DFT results

## one ruthenium atom incorporated on the tantalum sublattice of TaSi<sub>2</sub> at 4.2 Å below the silicon-terminated (10-12) face
r2SCAN+rVV10 on rescaled rev-vdW-DF2 geometries results
remark: the same calculation in rev-vdW-DF2 missed its lab check on pure metals
substitution energy E<sub>sub</sub> (Ru on the Ta site, elemental solid reference states): 0.75 eV

## amorphous SiO<sub>2</sub> with 4.1 OH per 100 Å² of surface, reaction MoOF4 → MoOF3* + F* at a full inhibitor layer of (dimethylamino)trimethylsilane (bound by SiMe3(NMe2) + H* → SiC3H9* + C2H7N; 2.8 per nm²), less one molecule per cell,, simulation cell cross-section 1.45 nm²
r2SCAN+rVV10 results
remark: an unconfirmed saddle; one patch of a glass that a learned potential made; the slab has a lower form
transition-state Bader charge of the reacting Si atom: 3.36 e
transition-state Bader charge of the reacting O atom: -1.58 e
transition-state Bader charge of the reacting Mo atom: 3.00 e
transition-state Bader charge of the reacting F atom: -0.76 e

## Al-doped polar orthorhombic (Pca2_1) HfO<sub>2</sub> with Al on 6.25% of cation sites, compensating vacancies on 1.56% and uncompensated vacancies on 3.12% of the O sites, 0 GPa, Hf<sub>30</sub>Al<sub>2</sub>O<sub>61</sub> quasirandom supercell, single configuration
r2SCAN+rVV10 results
remark: not checked against measurements
orientationally averaged static dielectric constant, clamped cell: 21.3
one third of the trace of the optical dielectric tensor: 5.00
ε<sub>a</sub> at fixed strain (static, long axis): 18.8
static relative permittivity ε<sub>r</sub> along the b axis at constant strain: 22.7
static k value along the polar c axis at fixed strain: 22.3

## Cl substituting for Mo at the coincidence interface of tetragonal MoSi2(110) with Ti(0001), one solute per 0.71 nm² of interface, lattice-matched at 4:9 surface cells with a 0.1° twist, mismatch strain of 2.8% and 2.5% taken up by Ti
r2SCAN results
remark: not checked against measurements; an idealized interface, with no sites tried inside the Ti; the conductor would break within itself first
E<sub>seg</sub>^FS, substitutional solute from bulk MoSi<sub>2</sub> to the MoSi<sub>2</sub> fracture surface (negative = bound): -6.86 eV

## clean molybdenum (110) surface, reaction AcOH → C2H3O* + O* + H* (in which further bonds part too; AcOH = acetic acid), simulation cell cross-section 1.12 nm²
r2SCAN+rVV10 results
remark: not checked against measurements; other bonds change too
final-state energy with products adsorbed, relative to reactants at infinite separation: -4.46 eV

## interstitial H near the interfaces of ZrO<sub>2</sub> over SiO<sub>2</sub> on Si(001), 1.0 Å into the Si from interface 1, the upper (001) face of Si against SiO2, bonded to 2 Si at charge +1, bonded to 1 Zr at charge -1
HSE06 results
remark: one site in one model; a metastable level; a lower state of another sort isn't counted; this method missed its lab check
defect level for the vertical transition from charge 0 to +1, measured from the silicon valence band edge: 0.85 eV
E<sub>rel</sub> (q: 0 → +1, after the vertical transition): 0.25 eV
total mass-weighted displacement, +1/0: 1.6 amu^½ Å

## gas-phase dissociation TaCl3(OiPr) → TaCl2(OiPr) + Cl
PBE0-D3(BJ)//ωB97X-D3(BJ) results
remark: not checked against measurements
bond dissociation energy D_0: 4.37 eV

## CaF2(111), ligand transfer F* + Al(CH3)3 → CH3* + AlF(CH3)2, which hands CH3 to a top Ca atom (originally bonded to 7 F), 1.52 nm² cell
rev-vdW-DF2//r2SCAN+rVV10 results
remark: not checked against measurements
adsorption energy before reaction (negative if bound): -1.26 eV

## InMe3 adsorbed on bare wurtzite ZnO(10-10), coverage 0.75 per nm², reacted: split into InC2H6 (on O) and CH3 (on Zn), 1 In-C bond opened
RPBE-D3//r2SCAN+rVV10 results
remark: not checked against measurements; other products may be lower
reactive adsorption energy E<sub>ads</sub> vs. gas-phase adsorbate (more negative = stronger binding): -2.06 eV

## fluorinated α-Al<sub>2</sub>O<sub>3</sub>(0001), θ(F) = 15.3 nm⁻², reaction Al(OH)* + F* + H2O(g) → Al(OH)2* + HF(g) at a top Al atom (originally bonded to 3 O and 3 F), 1.37 nm^2 surface supercell
rev-vdW-DF2//r2SCAN+rVV10 results
remark: not checked against measurements
reaction energy of ligand uptake: 0.29 eV

## otherwise hydrogen-terminated Si(111) surface, band of the antisymmetric deformation of SiH3 bonded to Si (2 modes per cell) at the reacting site after the step SiH4(g) → SiH3* + H* (at two neighbouring top atoms (bare Si and bare Si)), supercell cross-section 1.2 nm²
PBEsol results
remark: not checked against measurements; the product may have lower forms; rough, from few k-points
in-plane infrared intensity I<sub>x</sub> + I<sub>y</sub> per cell: 130 km/mol

## interstitial N at the coincidence interface of tetragonal MoSi2(110) with N-terminated WC-type TaN(0001), most energetically favourable site, 1 impurity atom per 0.71 nm², cell matching 4:9, misorientation 0.1°, strain on TaN 2.8%/2.5%
r2SCAN results
remark: an idealized interface, with no sites tried inside the TaN
solute-to-nearest-Si distance for the N solute: 1.72 Å
solute-to-nearest-Mo distance for the N solute: 2.34 Å
net Bader charge of the N solute: -2.35 e
Voronoi volume of the N solute: 10.4 Å^3

## gaseous SiCl3(Me-amd), Me-amd: N,N'-dimethylacetamidinato
PBE0-D3(BJ) results
shortest Si-Cl bond length (center to ligand): 2.073 Å
longest center-to-ligand Si-Cl distance: 2.117 Å
shortest Si-N bond length (center to ligand): 1.795 Å
longest center-to-ligand Si-N distance: 1.955 Å
q<sub>IAO</sub> of the central Si: 1.22 e
Bader charge of the central Si atom: 3.02 e

## slab model of the orthorhombic Pca21 ZrO<sub>2</sub> (101) surface (free-standing, 6 cation layers), P ∥ c, 3 H<sub>2</sub>O(ads) per face and 1 H⁺ transferred (+ face → − face) per 37 Å² cell
r2SCAN on r2SCAN+rVV10 geometries results
remark: not checked against measurements; sensitive to the arrangement of H
vacuum level on the side the polarization points toward minus that on the opposite side: 1.25 eV

## clean ruthenium (0001) surface, reaction [C2H5O]* + MoO2Cl2 → Cl* + [C2H5O]MoO2Cl* at a full inhibitor layer of ethanol (bound by EtOH → C2H5O* + ½ H2; 5.7 per nm²), less one molecule per cell,, simulation cell cross-section 1.57 nm²
rev-vdW-DF2//r2SCAN+rVV10 results
remark: not checked against measurements
final-state energy with products adsorbed, relative to reactants at infinite separation: -2.02 eV
net reaction energy with reactants and products at infinite separation: -0.40 eV

## fluorinated monoclinic HfO<sub>2</sub>(-111) surface (18.3 F/nm²), O atom (bonded to Mo) of intact adsorbed MoO2Cl2, surface coverage 0.76 nm⁻²
HSE06 ΔSCF on r2SCAN+rVV10 geometries results
remark: its lab check passed, but had no case like this; the surface is metastable, as it has a lower form; a bond of the surface opens
E<sub>B</sub>(O 1s) (adsorbate-free surface E<sub>vac</sub> = 0, calibrated to one experimental line): 538.69 eV
O 1s chemical shift referenced to the substrate's own O 1s line: 0.74 eV